Calculations on OsTcZr₂ (Fm3̄m, #225) with r²SCAN yield a formation enthalpy of -0.56 eV atom⁻¹.
Calculations on Cd₂OBr₂ (I4̄m2, #119) with r²SCAN yield a theoretical density of 5.06 g/cm^3, an energy relative to the most stable decomposition products of 124 meV atom⁻¹ and a crystal binding energy relative to isolated atoms of 2.55 eV atom⁻¹.
Calculations on MgSiAsP (I2₁2₁2₁, #24) with time-dependent LDA yield a position of the main maximum of −Im(1/ε) in TD-DFT of 16.0 eV.
With r²SCAN, we obtain for ordered BaHf₀.₅Ti₀.₅O₃ (Fm3̄m, #225) (remark: without LO-TO splitting) a maximum zone-center phonon frequency (no LO-TO splitting) of 786 cm^-1.
Calculations on NaBiSn2Te4 (C2/m) with r²SCAN+rVV10 yield a lowest optical phonon frequency of 34 cm^-1 and a frequency of the highest optical mode at the Γ point (LO–TO splitting included) of 156 cm^-1.
Calculations on Th₂BiAsN₂ (Amm2, #38) with r²SCAN+rVV10 yield a formation enthalpy of -1.52 eV atom⁻¹.
Calculations on BaGaH (R-3m) with GGA-PBEsol yield a phonon-limited electrical resistivity at 300 K in the lowest-resistivity direction of 50.07 μΩ-cm, a ratio of the resistivity along the least conductive direction to that along the most conductive of 1.64, an electron-phonon resistivity at 77 K in the Ziman approximation of 10.59 μΩ-cm, a phonon-limited TCR at 300 K of 0.37 % per K, a Drude relaxation time at 300 K of 13.1 fs and a plasma frequency (PBEsol) of 2.54 eV.
Calculations on SnZnK₅Rb₂ (P6̄m2, #187) with r²SCAN yield an electrical resistivity of a square nanowire 8 nm wide at 300 K (r2SCAN) of 24.4 μΩ-cm.
With r²SCAN+rVV10, we obtain for ordered K₀.₅Li₀.₅BeF₃ (C2/c, #15) (remark: without LO-TO splitting) a maximum zone-center phonon frequency (no LO-TO splitting) of 956 cm^-1.
Calculations on Zr₂PdSe₂S₄ (P3̄m1, #164) with r²SCAN+rVV10 yield a mean atomic volume of 22.5 Å³/atom.
Calculations on Cu₂La (P6/mmm, #191) with r²SCAN+rVV10, from the Fermi surface yield an average unscreened plasma frequency of 5.34 eV.
With r²SCAN, we obtain for Ag₂MgLa (Fm3̄m, #225) a mean atomic volume of 23.6 Å³/atom.
Calculations on ScCu₃Se₃ (R3̄, #148) with HSE06 yield a formation enthalpy of -0.86 eV atom⁻¹.
With HSE06 with spin-orbit coupling, we obtain for Rb₂TeS₄ (C2/m, #12) a HSE06 direct–fundamental gap difference including SOC of 0.13 eV and a HSE06 band gap reduction due to spin-orbit coupling of 0.05 eV.
With GGA-PBEsol, we obtain for LiZnGa2 (P4/mmm) an electrical resistivity of a square nanowire 8 nm wide at 300 K of 14.7 μΩ-cm.
With r²SCAN+D4, we obtain for ordered LiI₀.₅Br₀.₅ (P3m1, #156) (remark: without LO-TO splitting) a maximum zone-center phonon frequency (no LO-TO splitting) of 341 cm^-1.
Calculations on LaNiBN (P4/nmm) with r²SCAN yield a highest Γ-point phonon frequency without LO–TO splitting of 988 cm^-1, a lowest optical phonon frequency of 119 cm^-1 and an RMS phonon frequency of 393 cm^-1.
Calculations on AuK₂P (Cmcm, #63) with r²SCAN+rVV10 yield a max. Brillouin FOM (n⁷p²/ρv) of 1239 10⁻⁹ m² s/kg, a pressure derivative of the average refractive index (dn/dP) of 49.04 10⁻³ per GPa, a maximum stress-optic coefficient of 179.42 per TPa and a maximum acousto-optical figure of merit n⁶p²/(ρv³) for longitudinal sound waves of 732.22 10⁻¹⁵ s³/kg.
Calculations on AuSbI2Br2 (C2) with at 0 K, r²SCAN yield a max. clamped EO coefficient r_ij of 28.13 pm/V, a largest n³r at constant strain of 215.1 pm/V and a n³r^S/ε in the optimum orientation (ε ∥ applied field) of 28.98 pm/V.
Calculations on barium sulfide (BaS) (P6₃/mmc, #194) with r²SCAN yield an electron band mass of 0.61 m_0.
With a calculation of effective masses (r²SCAN on HSE06's structure, without spin-orbit coupling), we obtain for Zn₃GeP₂S₂ (Pmc2₁, #26) an effective hole mass m_h* along the direction of smallest mass of 0.22 m_0, a maximum eigenvalue of the hole effective-mass tensor of 12.72 m_0, a VB1–VB2 splitting at the VBM of 0.32 eV, a minimum energy separation to the next conduction band for states near the CBM of 0.07 eV, a smallest separation ΔE_min to the next band for near-edge hole states of 0.25 eV and a larger of mean m_e* and mean m_h* at the r²SCAN level of 0.53 m_0.
Calculations on CsLi2As (Pmmn) with r²SCAN+rVV10 yield a net magnetization of 0.00 Bohr magnetons per atom.
With r²SCAN, we obtain for Y2CuSi3 (P6/mmm) a net magnetization of 0.00 Bohr magnetons per atom.
With r²SCAN, we obtain for CeBaF₆ (R3̄, #148) a formation enthalpy of -4.06 eV atom⁻¹.